Computed values

Q: What does SCAN+rVV10 give for a neutral vacancy on the I sublattice (V_I) (5-fold site) in α-cesium tetraiodocadmate (28-atom simulation cell) (remark: doubtful)?
A: The net μ_spin per cell is 0.999 Bohr magnetons.

Task: estimate the HSE12s result for AlTa4S8 in F-43m, no. 216.
Answer: density of electronic states g(E) within roughly 0.4 eV on either side of the Fermi level 0.388 states/eV per atom

Q: What does HLE16 give for a 2D sheet of chloromagnesite (magnesium chloride) (thickness of 2 layers)?
A: The ionization potential (IP) is 10.1 eV.

Q: What does hybrid DFT (HSE06) give for PbSnMnZr6 in P-6, no. 174?
A: The calculated E_g is 0.0 eV.

Q: What does HSE12 give for Sr2TeBr2 in P-3m1, no. 164?
A: The calculated minimum vertical band gap is 4.288 eV.

Q: What does DFT (r2SCAN) give for Tl2YRbI6 in R3, no. 146 (remark: doubtful)?
A: The CBM effective mass is 1.88 m_e.

Task: estimate the PBEsol+U result for PtPdFe2Hf4Sb4 in I-4, no. 82.
Answer: calculated E_g 1.0 eV

Task: estimate the vdW-DF-cx result for Sn at the Al position (Sn_Al) (site 2 of 5) in Al7AgLa2 in P-4m2, no. 115 (substituted fraction x = 1/28) (remark: doubtful: it includes the strain energy of another functional's geometry).
Answer: energy of substitution 0.5 eV

Task: estimate the HSE03 result for the Al6CoRh2Ru3(001) surface in Immm, no. 71 (12.5 Å slab) (remark: doubtful: it includes the strain energy of another functional's geometry).
Answer: surface formation energy 2.4 J/m^2

Q: What does DFT (r2SCAN) give for the ZnIr2Sc3(110) surface in P4/mmm, no. 123 (4.5 Å slab)?
A: The WF is 3.6 eV.

Task: estimate the DFT (PBEsol) result for the rock-salt tantalum carbide(001) surface in Fm-3m, no. 225 (4.4 Å slab).
Answer: density of electronic states g(E) within roughly 0.2 eV on either side of the Fermi level 0.355 states/eV per atom

Task: estimate the DFT (PBEsol) result for the ZrCa2O4(010) surface in Pbam, no. 55 (4.9 Å slab).
Answer: ionization potential (IP) 4.9 eV

Q: What does DFT (r2SCAN) give for a neutral W vacancy in VWMoRu in F-43m (32-atom cell)?
A: The density of electronic states g(E) within roughly 0.4 eV on either side of the Fermi level is 0.742 states/eV per atom.

Q: What does DFT (PBEsol) give for the (110) surface of MgSc5Ir4 in P4/mmm (4.4 Å film)?
A: The calculated E_g is 0.0 eV.

Q: What does optB88-vdW give for Fe at the Ni position (Fe_Ni) (8-fold site) in Ni5Si3 in P6_3/mcm, no. 193 (substituted fraction x = 1/20) (remark: doubtful: it includes the strain energy of another functional's geometry)?
A: The energy of substitution is 0.2 eV.

Task: estimate the hybrid DFT (HSE06) result for CdNb2O6 in Amm2.
Answer: mean atomic volume 20 Å3/atom